α-quartz GeO2 (P3121), In on Ge's site, with the pure elements as reservoirs by rev-vdW-DF2 with HSE06 band edges (remark: not converged with the cell's size; not checked against measurements) → energy of defect formation with the Fermi level at the gap centre 2.48 eV, defect charge state q (EF at midgap) -1 e
t-ZrO2, Na replacing Zr (Na_Zr), chemical potentials referenced to the elemental phases by rev-vdW-DF2 with HSE06 band edges (remark: not checked against measurements) → energy of defect formation with the Fermi level at the gap centre 6.54 eV, defect charge state q (EF at midgap) -3 e
β-Si3N4, Ce replacing Si (Ce_Si), chemical potentials referenced to the elemental phases by r2SCAN with HSE06 band edges (remark: not converged with the cell's size; not checked against measurements) → energy of defect formation with the Fermi level at the gap centre 2.94 eV, defect charge state q (EF at midgap) 0.00 e
Al7InN8 (Cm), O replacing N (O_N), ordered alloy, Wyckoff 4b, NN: 3 Al + 1 In, d_avg = 1.92 Å, Δμi = 0 vs. pure elements by r2SCAN with HSE06 band edges (remark: not checked against measurements) → energy of defect formation with the Fermi level at the gap centre -2.75 eV, defect charge state q (EF at midgap) 1 e
Ta3N5 (Cmcm), Mo replacing Ta (Mo_Ta), 8f Wyckoff site, 6 N neighbours at a mean 2.09 Å, elemental reservoirs by HSE (remark: a hybrid suits this metal reservoir poorly; not checked against measurements) → energy of defect formation with the Fermi level at the gap centre 2.61 eV, defect charge state q (EF at midgap) 1 e, formation energy (charge +1, Fermi level at VBM) 1.47 eV, formation energy (charge 0, Fermi level at VBM) 3.14 eV, formation energy (charge -1, Fermi level at VBM) 5.09 eV
2H-WSe2, Na in an interstitial position (Na_i), chemical potentials referenced to the elemental phases by r2SCAN+rVV10 with HSE06 band edges (remark: a lower state may be missing; not checked against measurements) → energy of defect formation with the Fermi level at the gap centre -0.03 eV, defect charge state q (EF at midgap) 1 e
GaAs, K replacing Ga (K_Ga), chemical potentials referenced to the elemental phases by HSE (remark: not checked against measurements) → energy of defect formation with the Fermi level at the gap centre 3.67 eV, defect charge state q (EF at midgap) -1 e, formation energy (charge -1, Fermi level at VBM) 4.35 eV, formation energy (charge -2, Fermi level at VBM) 5.08 eV
zinc-blende BP, W replacing B (W_B), chemical potentials referenced to the elemental phases by HSE (remark: a hybrid suits this metal reservoir poorly; not checked against measurements) → energy of defect formation with the Fermi level at the gap centre 5.99 eV, defect charge state q (EF at midgap) 0.00 e, formation energy (charge +1, Fermi level at VBM) 5.17 eV, formation energy (charge 0, Fermi level at VBM) 5.99 eV, formation energy (charge -1, Fermi level at VBM) 7.47 eV